Calculated properties

With r²SCAN+SOC, we obtain for a substitutional Zr impurity at the Ta site in Ti3TaRu2 in P4/mmm, #123 (1 in 4) a substitution energy of 0.17 eV.
With r²SCAN, we obtain for a substitutional Ge impurity at the Al site (site 1 of 4) in Mg3LaAl8 in P3m1, #156 (4.17% Ge) (remark: doubtful: differences from other cells or methods may come from unequal k-meshes, smearings or other settings) a lattice constant a of 5.538 Å, a lattice constant c of 8.814 Å and a mean distance from the doped site to its 6 nearest neighbours of 2.705 Å.
Calculations on the Mn2FePdNi2(110) surface in P4mm, #99 (3.9 Å film) with r²SCAN yield a mean distance to the nearest neighbour of 2.436 Å, a distance between the film's outermost nuclei of 2.199 Å and a shortest distance between two atoms of 2.324 Å.
Calculations on the Co4InO8(001) surface in F-43m, #216 (4.1 Å film) with r²SCAN yield a net magnetic moment of 0.08 μB/atom.
With PET-MAD-S 1.6 (machine-learned potential), we obtain for the AuSnSb2(110) surface in I-42d, #122 (4.5 Å film) a surface energy of 0.43 J/m2.
Calculations on a substitutional Al impurity at the Sn site (site 2 of 3) in La2Ni3IrSn4 in C222, #21 (1 in 12) with HSE yield a substitution energy of -0.04 eV.
Calculations on Mg4ZnSTe3Se in P1, #1 with SCAN0 yield a median energy of the optical transitions of 7.118 eV.
With GGA-PBEsol, we obtain for a neutral In vacancy (next to 1 Co and 8 In) in CoIn8 in P31m, #157 (27-atom cell, In-rich) a formation energy of 0.68 eV.
With GGA-PBEsol, we obtain for the InBiSe2(11-20) surface in R3m, #160 (4.2 Å film) a theoretical band gap of 1.35 eV.
With GGA-PBEsol, we obtain for In4GaAs5 in I4/m, #87 a volume of 21.8 Å³/atom.
With HSE, we obtain for a substitutional Zn impurity at the Hg site (4-fold site) in Cs2H2Hg3OI8 in P1, #1 (1 in 6) a theoretical widest gap near the Fermi level of 2.836 eV and a theoretical gap between filled and empty levels of 2.836 eV.
Calculations on a neutral Si antisite on the Al site in Sc3MnAl3Si2 in P31m, #157 (27-atom cell, from the pure elements) with r²SCAN (remark: not the ground state) yield a formation energy of 0.12 eV.
Calculations on Cr substituting for Mn in Nb3MnS6 in P6322 (1 in 4) with r²SCAN yield a substitution energy of -0.01 eV.
Calculations on Ba5Al5P in P-6m2, #187 with r²SCAN yield a density of states within about 0.4 eV of the Fermi level of 0.372 states/eV per atom.
With HSE, we obtain for the (001) surface of Nb6Mo5Mn in Immm (13.4 Å film) a theoretical band gap of 0.00 eV.
Calculations on CsRb3OBr2 in Immm, #71 with MACE-MPA-0 (machine-learned potential) yield a volume of 39.5 Å³/atom.
With r²SCAN0, we obtain for ferroelectric LiTaO3 in R3c a theoretical widest gap near the Fermi level of 6.452 eV and a theoretical gap between filled and empty levels of 6.452 eV. Measurements on it find a band gap of 4.7 eV.
Calculations on the BaCoO3(100) surface in Cmcm, #63 (8.5 Å film) with GGA-PBEsol (remark: doubtful: the cells may be in different spin or electronic states, so their differences needn't come from the stated change) yield a net magnetic moment of 0.47 μB/atom.
With PET-OMat-S (machine-learned potential), we obtain for HfZrRuCo in F-43m, #216 a shear modulus (Hill average) of 63.30 GPa, a Young's modulus (Hill average) of 168.3 GPa, an elastic constant C11 of 257.7 GPa, an elastic constant C12 of 117.7 GPa, an elastic constant C44 of 59.17 GPa and a Poisson's ratio (Hill average) of 0.329.
Calculations on BaSrMgH6 in P3m1 with PET-OMAD-S+D3(BJ) (machine-learned potential) yield a volume of 12.1 Å³/atom.
With HSE, we obtain for the ZrCoSi(010) surface in P2_1/m, #11 (3.8 Å film) (remark: doubtful) an electron affinity of 2.91 eV.
With r²SCAN, we obtain for a neutral Ca antisite on the Ba site in BaCaN4 in C2, #5 (24-atom cell) a density of states within about 0.4 eV of the Fermi level of 0.473 states/eV per atom.
With r²SCAN+rVV10, we obtain for a substitutional P impurity at the Ge site in La6SiGe2Se3 in P-1, #2 (1 in 6) a substitution energy of -2.09 eV.
With PBE0, we obtain for Ta substituting for Pb in rock-salt PbTe in Fm-3m (1 in 16) (remark: doubtful) a theoretical widest gap near the Fermi level of 0.927 eV and a theoretical gap between filled and empty levels of 0.927 eV. Experimentally, undoped PbTe (Fm-3m) has a band gap of 0.3 eV (298 K).
Calculations on the Sr4ZnIn3(110) surface in P4/mmm, #123 (13.9 Å film) with SOGGA yield a density of states within about 0.2 eV of the Fermi level of 0.768 states/eV per atom.
Calculations on the ZrTi3N2(010) surface in Amm2, #38 (3.5 Å film) with GGA-PBEsol yield a work function of 3.82 eV.
Calculations on the TiAu2(101) surface in I4/mmm, #139 (6.3 Å film) with PET-OMat-S (machine-learned potential) yield a surface energy of 1.68 J/m2.
Calculations on a substitutional O impurity at the C site (next to 6 W) in Ti2W3C2N3 in P3m1, #156 (1 in 8) with r²SCAN+rVV10 yield a density of states within about 0.4 eV of the Fermi level of 0.399 states/eV per atom, a spin polarisation near the Fermi level of -7.56 %, a net spin moment of the cell of 4.759 μB and a largest spin moment on one atom of 0.421 μB.
Calculations on Ru2IrCo4 in Cm, #8 with GGA-PBEsol yield a lattice constant a of 4.495 Å, a lattice constant b of 2.595 Å, a lattice constant c of 14.44 Å, a density of 12.49 g/cm³, a mean distance to the nearest neighbour of 2.485 Å and a mean distance from Ir to its 12 nearest neighbours of 2.615 Å.
With optPBE-vdW, we obtain for a substitutional Na impurity at the Bi site (site 2 of 2) in SrBi2O4 in C2/m, #12 (1 in 8) (remark: doubtful: it includes the strain energy of another functional's geometry) a substitution energy of 2.46 eV.
Calculations on a substitutional Sb impurity at the Cd site in Cu2CdSiS2Se2 in C2, #5 (1 in 4) with r²SCAN yield a lattice constant a of 11.70 Å, a lattice constant b of 5.617 Å, a lattice constant c of 5.710 Å, a mean distance from the doped site to its 4 nearest neighbours of 2.774 Å and a change in volume per atom of 0.917 %.
Calculations on the ThCrS3(001) surface in Pnma, #62 (5.8 Å film) with SevenNet-0 (machine-learned potential) (remark: not the ground state) yield a surface energy of 0.44 J/m2.